Computed values

- hafnium tungsten carbide (Hf4WC5) (R-3m, rhombohedral), +2.4% strain applied along the [0001] axis: LDA (VWN) average DOS within approximately ±0.2 eV of the Fermi level 0.196 states/eV per atom
- titanium bismuth iron oxide (TiBiFe2O6) (R3, rhombohedral): DFT (PBEsol) (remark: doubtful: the average over energy may be far from the value at the Fermi level itself, and can even change the other way) average DOS within approximately ±0.2 eV of the Fermi level 0.778 states/eV per atom, near-EF spin polarization 17.95 %